Computed values

- amorphous indium-gallium oxide (1:5 In:Ga), O atom (bonded to 3 Ga; 3.36 Å from the defect) at interstitial H (charge +1; as a hydroxyl; nearest metals Ga at 2.3 Å, Ga at 2.6 Å, Ga at 2.8 Å, Ga at 2.8 Å and Ga at 2.8 Å): HSE06 on r²SCAN geometries (remark: such values missed their lab check; a learned potential made the glass; the sign means little, as η is near 1) ¹⁷O quadrupolar coupling constant C_Q -3.58 MHz
- amorphous Ga-Zn oxide (Ga:Zn = 1:2), O atom (neighbours Zn at 1.93 Å (which has 4 O), Zn at 1.98 Å (4 O), Zn at 2.05 Å (5 O), Zn at 2.15 Å (4 O); 2.5 Å from the defect) at interstitial H (charge -1; as H on metal; nearest metals Zn at 1.6 Å, Zn at 1.7 Å, Zn at 2.0 Å, Zn at 2.7 Å and Zn at 3.4 Å): LAK on r²SCAN geometries (remark: such values missed their lab check; a learned potential made the glass; usually not the lowest form at this charge) ¹⁷O quadrupolar coupling constant C_Q -2.94 MHz, η (EFG) 0.89
- amorphous InGaZnO_x (In/Ga/Zn molar ratio 1/3/6), O atom (bonded to 1 Ga and 2 Zn; 2.60 Å from the defect) at an O vacancy holding one H (charge -1; as H on metal; the missing O was bonded to 2 Ga and 2 Zn; nearest metals Zn at 1.8 Å, Zn at 2.2 Å, Ga at 2.7 Å, Ga at 3.1 Å and Ga at 3.4 Å): LAK on r²SCAN geometries (remark: such values missed their lab check; a learned potential made the glass; it may ionize in a larger cell; metals trap two of the electrons, and in HSE06 such forms are almost never as stable as charge +1) ¹⁷O quadrupolar coupling constant C_Q 4.04 MHz
- amorphous InGaZnO_x (In/Ga/Zn molar ratio 4/1/1), O atom (bonded to 3 In; 2.79 Å from the defect) at an O vacancy holding two H (charge +2; as one H on metal and a hydroxyl; the missing O was bonded to 4 In; nearest metals In at 2.1 Å, In at 2.3 Å, In at 2.5 Å, In at 2.6 Å and Ga at 3.3 Å): r2SCAN (remark: such values missed their lab check; a learned potential made the glass) ¹⁷O quadrupolar coupling constant C_Q 6.05 MHz, η (EFG) 0.37
- amorphous indium-gallium oxide (1:2 In:Ga), O atom (bonded to 1 In and 2 Ga at 1.83 to 2.12 Å), defect-free, melt-quenched sample 6: LAK on r²SCAN geometries (remark: such values missed their lab check; a learned potential made the glass) ¹⁷O quadrupolar coupling constant C_Q 4.33 MHz
- amorphous indium-zinc oxide (5:1 In:Zn), O atom (neighbours Zn at 1.92 Å (which has 4 O), In at 2.05 Å (5 O), In at 2.12 Å (5 O); 2.47 Å from the defect) at an O vacancy (charge +2; the missing O was bonded to 3 In; nearest metals In at 2.2 Å, In at 2.4 Å, In at 2.7 Å, Zn at 2.9 Å and In at 3.4 Å): LAK on r²SCAN geometries (remark: such values missed their lab check; a learned potential made the glass; the sign means little, as η is near 1) ¹⁷O quadrupolar coupling constant C_Q 2.47 MHz, η (EFG) 0.98
- amorphous Ga-Zn oxide (Ga:Zn = 1:5), O atom (bonded to 1 Ga and 2 Zn; to 1 Ga and 3 Zn without the defect; 2.71 Å from the defect) at an O vacancy (charge +2; the missing O was bonded to 1 Ga and 2 Zn; nearest metals Zn at 2.2 Å, Zn at 2.3 Å, Ga at 2.7 Å, Ga at 3.1 Å and Zn at 3.3 Å): LAK on r²SCAN geometries (remark: such values missed their lab check; a learned potential made the glass; includes a lasting rearrangement of the glass) ¹⁷O quadrupolar coupling constant C_Q 4.35 MHz
- amorphous InGaZnO_x (In/Ga/Zn molar ratio 10/1/1), O atom (bonded to 3 In and 1 Ga; to 2 In and 1 Ga without the defect; 2.43 Å from the defect) at interstitial H (charge -1; as H on metal; nearest metals Zn at 1.9 Å, Ga at 2.0 Å, In at 2.1 Å, In at 3.1 Å and In at 3.1 Å): HSE06 on r²SCAN geometries (remark: such values missed their lab check; a learned potential made the glass; usually not the lowest form at this charge) ¹⁷O quadrupolar coupling constant C_Q 2.26 MHz
- amorphous InGaZnO_x (In/Ga/Zn molar ratio 2/1/3), O atom (bonded to 2 In, 1 Ga and 1 Zn; to 1 In, 1 Ga and 1 Zn without the defect; 3.48 Å from the defect) at interstitial H (charge +1; as a hydroxyl; nearest metals Ga at 2.2 Å, Zn at 2.4 Å, Zn at 2.6 Å, Ga at 2.9 Å and In at 2.9 Å): r2SCAN (remark: such values missed their lab check; a learned potential made the glass) ¹⁷O quadrupolar coupling constant C_Q -3.95 MHz, η (EFG) 0.48
- amorphous gallium-zinc oxide (2:1 Ga:Zn), O atom (bonded to 3 Ga; 4.00 Å from the defect) at an O vacancy holding two H (charge 0; as two H on metals; the missing O was bonded to 2 Ga and 1 Zn; nearest metals Ga at 1.7 Å, Zn at 1.8 Å, Ga at 2.1 Å, Ga at 3.0 Å and Ga at 3.3 Å): HSE06 on r²SCAN geometries (remark: such values missed their lab check; a learned potential made the glass) ¹⁷O quadrupolar coupling constant C_Q 5.25 MHz
- amorphous indium-zinc oxide (1:2 In:Zn), O atom (bonded to 1 In and 3 Zn; 3.16 Å from the defect) at an O vacancy (charge +2; the missing O was bonded to 1 In and 3 Zn; nearest metals Zn at 1.8 Å, In at 2.5 Å, Zn at 2.5 Å, Zn at 2.6 Å and In at 3.3 Å): r2SCAN (remark: such values missed their lab check; a learned potential made the glass; includes a lasting rearrangement of the glass) ¹⁷O quadrupolar coupling constant C_Q 2.41 MHz, η (EFG) 0.47
- amorphous InGaZnO_x (In/Ga/Zn molar ratio 1/4/1), O atom (bonded to 2 Ga and 1 Zn; 3.30 Å from the defect) at an O vacancy holding one H (charge +1; as H on metal; the missing O was bonded to 2 Ga and 1 Zn; nearest metals Ga at 1.7 Å, Ga at 2.2 Å, Zn at 2.7 Å, Ga at 2.9 Å and Ga at 3.5 Å): HSE06 on r²SCAN geometries (remark: such values missed their lab check; a learned potential made the glass) ¹⁷O quadrupolar coupling constant C_Q 3.34 MHz
- amorphous indium-gallium oxide (2:1 In:Ga), O atom (of a hydroxyl; neighbours In at 2.22 Å (which has 5 O), Ga at 2.22 Å (6 O), In at 2.43 Å (6 O); H at 0.971 Å; 0.97 Å from the defect) at interstitial H (charge +1; as a hydroxyl; nearest metals In at 2.6 Å, Ga at 2.6 Å, In at 2.7 Å, In at 2.8 Å and In at 3.5 Å): HSE06 on r²SCAN geometries (remark: such values missed their lab check; a learned potential made the glass) ¹⁷O quadrupolar coupling constant C_Q -6.21 MHz, η (EFG) 0.55
- amorphous indium-zinc oxide (1:5 In:Zn), O atom (neighbours Zn at 1.88 Å (which has 3 O), Zn at 1.90 Å (4 O), Zn at 1.92 Å (4 O); 3.35 Å from the defect) at an O vacancy (charge 0; the missing O was bonded to 4 Zn; nearest metals Zn at 1.6 Å, Zn at 1.7 Å, Zn at 1.8 Å, Zn at 2.0 Å and Zn at 3.4 Å): HSE06 on r²SCAN geometries (remark: such values missed their lab check; a learned potential made the glass) ¹⁷O quadrupolar coupling constant C_Q 4.41 MHz, η (EFG) 0.23
- amorphous In-Ga-Zn oxide (In:Ga:Zn = 3:1:1), O atom (bonded to 3 In; 2.14 Å from the defect) at interstitial H (charge -1; as a hydroxyl; nearest metals Ga at 2.5 Å, In at 2.6 Å, In at 2.6 Å, Ga at 2.6 Å and In at 3.1 Å): r2SCAN (remark: such values missed their lab check; a learned potential made the glass; metals trap two of the electrons, and in HSE06 such forms are almost never as stable as charge +1) ¹⁷O quadrupolar coupling constant C_Q 4.15 MHz, η (EFG) 0.88
- amorphous indium-gallium oxide (1:1 In:Ga), O atom (bonded to 1 In and 2 Ga at 1.81 to 2.10 Å), defect-free, melt-quenched sample 6: LAK on r²SCAN geometries (remark: such values missed their lab check; a learned potential made the glass) ¹⁷O quadrupolar coupling constant C_Q 4.78 MHz
- amorphous gallium-zinc oxide (1:1 Ga:Zn), O atom (bonded to 1 Ga and 2 Zn; 3.95 Å from the defect) at an O vacancy (charge 0; the missing O was bonded to 3 Ga; nearest metals Ga at 1.6 Å, Ga at 1.7 Å, Ga at 2.4 Å, Zn at 3.0 Å and Zn at 3.4 Å): LAK on r²SCAN geometries (remark: such values missed their lab check; a learned potential made the glass) ¹⁷O quadrupolar coupling constant C_Q 4.39 MHz
- am-Ga$_2$O$_3$, O atom (bonded to 3 Ga at 1.82 to 2.03 Å), defect-free, melt-quenched sample 8: LAK on r²SCAN geometries (remark: such values missed their lab check; a learned potential made the glass) ¹⁷O quadrupolar coupling constant C_Q 4.56 MHz
- amorphous indium-gallium oxide (3:1 In:Ga), O atom (bonded to 3 In; 2.70 Å from the defect) at an O vacancy holding one H (charge -1; as H on metal; the missing O was bonded to 4 In; nearest metals In at 1.7 Å, In at 2.3 Å, In at 2.4 Å, In at 2.7 Å and In at 3.2 Å): LAK on r²SCAN geometries (remark: such values missed their lab check; a learned potential made the glass; it may ionize in a larger cell; metals trap two of the electrons, and in HSE06 such forms are almost never as stable as charge +1) ¹⁷O quadrupolar coupling constant C_Q 4.19 MHz
- amorphous InGaZnO_x (In/Ga/Zn molar ratio 3/2/1), O atom (bonded to 1 In and 2 Ga; 3.03 Å from the defect) at an O vacancy holding two H (charge 0; as two H on metals; the missing O was bonded to 2 In, 1 Ga and 1 Zn; nearest metals Zn at 1.7 Å, Ga at 2.0 Å, In at 2.8 Å, In at 2.8 Å and In at 3.2 Å): HSE06 on r²SCAN geometries (remark: such values missed their lab check; a learned potential made the glass; includes a lasting rearrangement of the glass) ¹⁷O quadrupolar coupling constant C_Q 6.52 MHz
- amorphous InGaZnO_x (In/Ga/Zn molar ratio 1/3/2), O atom (bonded to 1 In, 2 Ga and 1 Zn; 3.98 Å from the defect) at interstitial H (charge -1; as a hydroxyl; nearest metals Ga at 2.4 Å, Zn at 2.5 Å, In at 2.6 Å, Zn at 2.8 Å and Zn at 2.8 Å): r2SCAN (remark: such values missed their lab check; a learned potential made the glass; metals trap two of the electrons, and in HSE06 such forms are almost never as stable as charge +1) ¹⁷O quadrupolar coupling constant C_Q -1.12 MHz, η (EFG) 0.85
- amorphous Ga-Zn oxide (Ga:Zn = 5:1), O atom (bonded to 3 Ga; 2.38 Å from the defect) at an O vacancy (charge +2; the missing O was bonded to 3 Ga; nearest metals Ga at 1.9 Å, Ga at 2.6 Å, Ga at 2.8 Å, Ga at 3.0 Å and Ga at 3.0 Å): HSE06 on r²SCAN geometries (remark: such values missed their lab check; a learned potential made the glass; includes a lasting rearrangement of the glass) ¹⁷O quadrupolar coupling constant C_Q 6.76 MHz
- amorphous InGaZnO_x (In/Ga/Zn molar ratio 2/1/1), O atom (bonded to 1 In and 2 Ga; 3.14 Å from the defect) at an O vacancy (charge 0; the missing O was bonded to 1 In and 2 Ga; nearest metals Ga at 1.1 Å, Ga at 1.7 Å, In at 2.6 Å, In at 3.0 Å and Zn at 3.3 Å): HSE06 on r²SCAN geometries (remark: such values missed their lab check; a learned potential made the glass) ¹⁷O quadrupolar coupling constant C_Q -3.99 MHz
- amorphous In-Zn oxide (In:Zn = 1:3), O atom (bonded to 4 Zn; 3.46 Å from the defect) at interstitial H (charge -1; as a hydroxyl; nearest metals In at 2.5 Å, Zn at 2.5 Å, Zn at 2.6 Å, Zn at 2.6 Å and Zn at 2.7 Å): HSE06 on r²SCAN geometries (remark: such values missed their lab check; a learned potential made the glass; it may ionize in a larger cell; metals trap two of the electrons, and in HSE06 such forms are almost never as stable as charge +1; includes a lasting rearrangement of the glass) ¹⁷O quadrupolar coupling constant C_Q -1.82 MHz